Simulation summary

Ba4Si2Se7S (Pm) by GGA-PBEsol → hole effective mass mh* harmonically averaged over directions 0.455 m₀, GH 15.42 GPa, VRH Young's modulus 39.57 GPa, ω_max(Γ) of the simulation cell 499.6 1/cm, enthalpy of mixing ΔH_mix from the P21/m end members Ba2SiSe4 and Ba2SiS4 3.885 meV per atom, Hill-averaged Poisson ratio 0.283
MnS2 (manganese disulfide) (#166), biaxial ε∥ = +2.4%, (0001) plane by N12 → magnetic moment per atom 0.99 μB/atom
Ta2HfMoP4 (Pmm2) by MACE-MPA-0 (machine-learned potential) → atomic volume 15.4 Å³/atom
AgHg2GaTe4 (#121), biaxial ε∥ = -1.2%, (001) plane by DFT-LDA → strain-induced change in total energy 1.345 meV per atom, average of the two in-plane principal stresses (tension taken as positive) -0.576 GPa